First-principles data

r2SCAN meta-GGA gives the (0001) surface of Ti2CSb [P63/mmc] a work function Φ of 5.3 eV. r2SCAN meta-GGA gives the (012) surface of La10Bi8O27 [P1] an anion-site hydrogen adsorption energy ΔE_ads of -0.26 eV.